First-principles data

We ran r2SCAN+D4 on orthorhombic CdClF (Pnma) and found that its ΔH_f is -1.92 eV atom⁻¹. When NaIr2As2 (I4/mmm) is calculated with r2SCAN+rVV10, the ΔH_f is -0.39 eV atom⁻¹. We ran r2SCAN meta-GGA on orthorhombic V3CAs (Cmcm) and found that its ΔH_f is -0.60 eV atom⁻¹. We ran r2SCAN meta-GGA on Pt2ZnIn2Sn (P-4m2) and found that its ΔH_f is -0.54 eV atom⁻¹. When tetragonal Au2Be2Pb intermetallic (I4/mmm) is calculated with r2SCAN meta-GGA, the ΔH_f is -0.05 eV atom⁻¹. Measurements on InTe (I4/mcm) find a formation enthalpy of -0.373 eV/atom (298 K). We ran r2SCAN meta-GGA on InTe (Fm-3m) and found that its ΔH_f is -0.39 eV atom⁻¹. We ran r2SCAN meta-GGA on YGaC (Cmcm) and found that its ΔH_f is -0.45 eV atom⁻¹. When rhombohedral Na2Ag2Sn intermetallic (R-3m) is calculated with r2SCAN meta-GGA, the ΔH_f is -0.10 eV atom⁻¹. We ran r2SCAN meta-GGA on CsCl-type ThTe and found that its ΔH_f is -1.24 eV atom⁻¹. When cubic YPd2Tl intermetallic (Fm-3m) is calculated with r2SCAN meta-GGA, the ΔH_f is -0.69 eV atom⁻¹. When cubic potassium nickel chloride K2NiCl6 (Fm-3m) is calculated with r2SCAN+rVV10, the ΔH_f is -1.48 eV atom⁻¹. We ran r2SCAN+rVV10 on tetragonal lanthanum osmium silicide LaOs2Si2 (I4/mmm) and found that its ΔH_f is -0.75 eV atom⁻¹. When cubic LiPd2Be intermetallic (Fm-3m) is calculated with r2SCAN meta-GGA, the ΔH_f is -0.54 eV atom⁻¹. We ran r2SCAN meta-GGA on rhombohedral Mg2PBr (R-3m) and found that its ΔH_f is -1.11 eV atom⁻¹. When Pt4In4Al (R-3m) is calculated with r2SCAN meta-GGA, the ΔH_f is -0.61 eV atom⁻¹. When orthorhombic BaAcPdAg intermetallic (Amm2) is calculated with r2SCAN meta-GGA, the ΔH_f is -0.47 eV atom⁻¹. When Hf3Sb (I-4) is calculated with r2SCAN meta-GGA, the ΔH_f is -0.44 eV atom⁻¹. We ran r2SCAN meta-GGA on triclinic Li3Ge4Cl11 (P-1) and found that its ΔH_f is -1.25 eV atom⁻¹. When monoclinic InSiHSe4 (P21) is calculated with r2SCAN+rVV10, the ΔH_f is -0.36 eV atom⁻¹. When tetragonal LiNb2Pd2 intermetallic (I4/mmm) is calculated with r2SCAN meta-GGA, the ΔH_f is -0.31 eV atom⁻¹. When HfSb (P63/mmc) is calculated with r2SCAN+rVV10, the ΔH_f is -0.60 eV atom⁻¹. We ran r2SCAN+rVV10 on monoclinic yttrium iridium germanide Y2IrGe2 (C2/m) and found that its ΔH_f is -1.03 eV atom⁻¹. We ran r2SCAN meta-GGA on LiAuAl2Te4 (I-4) and found that its ΔH_f is -0.60 eV atom⁻¹. Experiment gives MoO3 (orthorhombic MoO3 type, Pnma) a formation enthalpy of -180.3 kcal/mol, or -1.955 eV/atom (298 K). When monoclinic molybdenum oxide MoO3 (Cc) is calculated with r2SCAN+rVV10, the ΔH_f is -2.06 eV atom⁻¹.